Simulation summary

P<sub>2</sub>TeO<sub>7</sub> (P-1) | r2SCAN shifted to the HSE06 gap | n at 589 nm along the indicatrix axis 30° from the crystallographic c axis 1.71 | index of refraction at 589 nm along a principal axis tilted 13° from a 1.81 | principal refractive index at 589 nm (41° from b) 1.85
In<sub>2</sub>Ba<sub>2</sub>Se<sub>5</sub> (Pbca) | r2SCAN+rVV10 shifted to the HSE06 gap | n (E ∥ a, λ = 589 nm) 2.63 | index of refraction along b at a wavelength of 589 nm 2.69 | real part of the refractive index for E ∥ c at 589 nm 2.60
CrLa<sub>3</sub>N<sub>5</sub> (I4/mcm) | r2SCAN shifted to the HSE06 gap | n<sub>o</sub>(589 nm) 3.38 | real part of the refractive index for E ∥ c at 589 nm 3.62
Cu<sub>5</sub>LiBr<sub>12</sub> (C2/m) | r2SCAN+rVV10 shifted to the HSE06 gap | index of refraction at 589 nm along a principal axis tilted 23° from a 1.96 | principal refractive index at 589 nm (29° from b) 2.50 | n at 589 nm along the indicatrix axis 29° from the crystallographic c axis 2.51
HfH2Se (R3m) | r2SCAN shifted to the HSE06 gap | n<sub>o</sub>(589 nm) 3.09 | real part of the refractive index for E ∥ c at 589 nm 3.64
Rb<sub>2</sub>SCl<sub>4</sub> (I4/mmm) | r2SCAN+rVV10 shifted to the HSE06 gap | n<sub>o</sub>(589 nm) 2.05 | real part of the refractive index for E ∥ c at 589 nm 1.57
SrNiO3 (P63mc) | r2SCAN+U shifted to the HSE06 gap | n<sub>o</sub>(589 nm) 2.44 | real part of the refractive index for E ∥ c at 589 nm 2.75
Bi2FeTiO6 (C2/c) | r2SCAN+U shifted to the HSE06 gap | index of refraction at 589 nm along a principal axis tilted 3° from a 2.60 | index of refraction along b at a wavelength of 589 nm 2.69 | refractive index (589 nm, nearly ⊥ ab plane) 2.70